First-principles data

An O atom (neighbours Zn at 1.92 Å (which has 4 O), In at 2.05 Å (5 O), In at 2.12 Å (5 O); 2.5 Å from the defect) at an O vacancy (charge +2; the missing O was bonded to 3 In and 1 Zn; nearest metals In at 2.3 Å, In at 2.5 Å, In at 2.6 Å, In at 2.8 Å and Zn at 2.9 Å) in amorphous InZnO_x (In/Zn = 2/1) was studied in DFT (r2SCAN) (remark: such values missed their lab check; a learned potential made the glass; includes a lasting rearrangement of the glass), where its quadrupole coupling C_Q of ¹⁷O equals 4.69 MHz and its field-gradient asymmetry η equals 0.47.
Within DFT (r2SCAN), an O atom (neighbours Ga at 1.85 Å (which has 3 O), Ga at 1.86 Å (6 O), Zn at 1.99 Å (4 O); 3.16 Å from the defect) at an O vacancy holding one H (charge -1; as H on metal; the missing O was bonded to 2 Ga and 1 Zn; nearest metals Ga at 1.5 Å, Ga at 1.5 Å, Zn at 2.0 Å, Zn at 3.8 Å and In at 3.8 Å) in amorphous InGaZnO₄ (a-InGaZnO₄) (remark: such values missed their lab check; a learned potential made the glass; metals trap two of the electrons, and in HSE06 such forms are almost never as stable as charge +1) is found to have a quadrupole coupling C_Q of ¹⁷O of 3.05 MHz and a field-gradient asymmetry η of 0.80.
Within LAK on r2SCAN geometries, an O atom (bonded to 1 Ga and 3 Zn; 3.50 Å from the defect) at interstitial H (charge -1; as a hydroxyl; nearest metals Zn at 2.2 Å, In at 2.4 Å, In at 2.6 Å, Zn at 2.7 Å and Zn at 2.8 Å) in amorphous In-Ga-Zn oxide (In:Ga:Zn = 2:1:3) (remark: such values missed their lab check; a learned potential made the glass; it may ionize in a larger cell; metals trap two of the electrons, and in HSE06 such forms are almost never as stable as charge +1) is found to have a quadrupole coupling C_Q of ¹⁷O of 2.07 MHz.
Within DFT (r2SCAN), an O atom (bonded to 3 Ga; 2.55 Å from the defect) at an O vacancy with one H 2.8 Å away (charge -1; as H on metal; the missing O was bonded to 3 Ga; the metals nearest to the vacant site are Ga at 1.5 Å, Ga at 1.7 Å, Ga at 2.2 Å, Ga at 3.2 Å and Ga at 3.3 Å) in amorphous InGaO_x (In/Ga = 1/5) (remark: such values missed their lab check; a learned potential made the glass; metals trap two of the electrons, and in HSE06 such forms are almost never as stable as charge +1) is found to have a quadrupole coupling C_Q of ¹⁷O of 5.10 MHz and a field-gradient asymmetry η of 0.30.